Simulation summary

Formula & Space group & System & Functional & Remark & Result \\
\hline
BaPt₄Si₄ & I4/m & - & DFT (PBEsol) & without LO-TO splitting & highest optical phonon frequency at Γ 425 cm⁻¹ \\
Ca₂In₆Mg & - & slab cut parallel to the (10-10) plane, thickness t ≈ 11 Å (ordered-cell indices), Al substitution at the outermost In sites & HSE06 hybrid DFT & - & WF 3.49 eV \\
Ta2WMo & Fm-3m & - & DFT (PBEsol) & - & density of states within about 0.4 eV of the Fermi energy 0.715 states/eV per atom \\
CdHg2SSe2 & Cmc21 & (100) surface, 19.2 Å film & HISS & - & theoretical bandgap 1.51 eV \\
Au₃Mg₂Sc₂Zn & P-4m2 & Pb(Mg), 1 out of 8 & r2SCAN meta-GGA & - & density of states within about 0.4 eV of the Fermi energy 0.441 states/eV per atom \\
LaNa₂S₂Te₂Y & P2/m & - & PET-OMat-S (machine-learned potential) & - & Debye characteristic temperature from elastic data 230.6 K \\
BiO₆ScSr₂ & R-3 & - & SOGGA & - & volume per atom 13.7 Å^3/atom \\
C₂Cr₄La₃LuSi₄ & Amm2 & - & HSE06 hybrid DFT & - & density of states within about 0.4 eV of the Fermi energy 0.401 states/eV per atom; La₂Cr₂CSi₂–Lu₂Cr₂CSi₂ mixing energy (I4/mmm endmembers as reference) 15.69 meV per atom \\
zinc metatitanate & P-1 & (110) surface, slab thickness = 11.7 Å & DFT (PBEsol) & - & ionization potential 6.08 eV \\
Pt₃Se₈Ta & P-3m1 & Cl(Se) (site 2 of 4), 1 out of 24 & r2SCAN+D3(BJ) & - & lattice parameter a 3.664 Å; lattice constant c 22.44 Å; ⟨d⟩ from the doped site to its 3 NNs 2.586 Å; change in cell volume per atom -0.738 % \\
La₄PoTe₃ & Pm-3m & neutral Va(La) (next to 2 Po and 4 Te), 32 atoms per supercell & r2SCAN meta-GGA & - & average nearest-neighbor outward relaxation at the defect site -0.075 Å; maximum host-atom displacement 0.170 Å \\
Ag₃W₅ & Immm & - & HSE06 hybrid DFT & doubtful: it includes the strain energy of another functional's geometry & enthalpy of formation 0.76 eV/atom \\
Co₉MnV₂ & P4/mmm & - & r2SCAN meta-GGA & doubtful & density of states within about 0.4 eV of the Fermi energy 0.845 states/eV per atom; spin polarization P close to the Fermi level -53.08 %; maximum atom-resolved spin moment 3.133 Bohr magnetons \\
GaIn₈ & I4/mmm & - & DFT (PBEsol) & - & theoretical bandgap 0.00 eV \\
GeIn₂MgO₆ & R3 & neutral In(Mg), 40 atoms per supercell, pure elements as reference & MACE-MPA-0 (machine-learned potential) & - & E_form 3.19 eV \\
Ni₂Si₃Ti & I4/mmm & Pd(Ni) (5-fold site), 1 out of 16 & r2SCAN meta-GGA & - & lattice parameter a 3.724 Å; lattice constant c 23.28 Å; ⟨d⟩ from the doped site to its 5 NNs 2.303 Å; change in cell volume per atom 1.258 % \\
N₄Nb₂TaV & P-6m2 & neutral Ta(V), 32 atoms per supercell, pure elements as reference & r2SCAN+rVV10 & - & E_form -0.39 eV \\
Al₃GaN₄ & Cc & As(N) (site 4 of 4), 1 out of 16 & MS-PBEl & doubtful: it includes the strain energy of another functional's geometry & substitutional energy 4.88 eV \\
AlBBa₂Pd₆ & C2/m & - & DFT (PBEsol) & - & lattice parameter a 10.30 Å; unit cell dimension b 5.945 Å; lattice constant c 7.086 Å \\
LaSiZn₃ & I4mm & (100) surface, slab thickness = 8.3 Å & r2SCAN+SOC & - & WF 3.71 eV \\
orthorhombic perovskite sodium iron trifluoride & - & (100) surface, slab thickness = 8.5 Å & r2SCAN meta-GGA & - & theoretical bandgap 1.05 eV \\
AuC₂SV₄ & P-6m2 & neutral Va(S), 32 atoms per supercell, pure elements as reference & DFT (PBEsol) & - & E_form 2.12 eV \\
ErLiNiSn & F-43m & - & r2SCAN meta-GGA & - & net magnetization 0.75 Bohr magnetons per atom \\
Nb4W2C5 & C2 & - & DFT (PBEsol) & - & enthalpy of formation -0.45 eV/atom \\
Cs₂F₅NaNbO & I4mm & neutral Va(Cs), 30 atoms per supercell & DFT (PBEsol) & doubtful: the average over energy may be far from the value at the Fermi level itself, and can even change the other way & density of states within about 0.4 eV of the Fermi energy 0.294 states/eV per atom \\
Ag₂GeSiTe₄ & Fmm2 & Ga(Ge), 1 out of 4 & PBEsol+D3 & doubtful: it includes the strain energy of another functional's geometry & substitutional energy -0.37 eV \\
CsNbTe₄Tl₂ & I-42m & (001) surface, slab thickness = 13.5 Å & HSE06 hybrid DFT & - & theoretical minimum direct energy gap 2.382 eV \\
In2Ga3PSb4 & R3m & (11-20) surface, 6.5 Å film & rev-vdW-DF2 & - & ionization potential 4.82 eV \\
AlAs₄Ga₃In₂Sb₂ & P1 & - & HSE06 hybrid DFT & - & enthalpy of formation -0.37 eV/atom \\
WMo8 & I4/mmm & - & EAM (force field) & without LO-TO splitting & highest optical phonon frequency at Γ 256 cm⁻¹ \\
Br₆Ge₂Pb & C2/m & - & HSE06 hybrid DFT & doubtful & hole effective mass mh* harmonically averaged over directions 1.044 m0 \\
Cu6Al & R-3m & (11-20) surface, 3.9 Å film & DFT (PBEsol) & - & specific surface energy 1.75 J/m2 \\